First-principles data

K4H (P-3m1) by DFT (r2SCAN) -> r2SCAN square-wire resistivity ρ (w = 8 nm, T = 300 K) 24.3 μΩ cm
YPd2Cd (#225) by DFT (r2SCAN) -> ρ 9.01 g/cc, E_coh per atom 4.10 eV/atom, electronic DOS g(E_F) 0.472 per eV per atom
RaBaNH (R-3m) by r2SCAN+rVV10 -> pressure derivative of the average refractive index (dn/dP) 32.25 10⁻³ per GPa, stress-optical constant C_max 73.6 per TPa, maximum acousto-optic figure of merit M_2 for longitudinal waves 96.4 10⁻¹⁵ s³/kg, largest Brillouin scattering figure of merit n⁷p²/ρv 3604.1 10⁻⁹ m² s/kg
YCo2Si2 (#139) by DFT (PBEsol) -> phonon-limited resistivity along the most conductive direction at room temperature 9.69 μΩ cm, resistivity anisotropy ρ_max/ρ_min 1.79, electrical resistivity of a square nanowire 8 nm wide at room temperature 19.1 μΩ cm
LiScCu2 (#225) by DFT (PBE) -> calculated E_g 0.00 eV
Tl3SeI (#148) by hybrid DFT (HSE06) -> calculated smallest direct band-gap energy E_g,dir 1.72 eV
LuY(BO3)2 (#148) by DFT (r2SCAN) -> ΔE_f -3.33 eV/atom
calcite-type InBO3 by r2SCAN+rVV10 -> ρ 5.54 g/cc, energy above the convex hull of competing phases -93 meV atom⁻¹, E_coh per atom 5.84 eV/atom